Computed values

r²SCAN run on Ru₂IrGa₃ (P4/mmm) finished: V/N = 14 Å^3/atom
r²SCAN run on Np₂BrF₆ (C2/m) finished: V/N = 16 Å^3/atom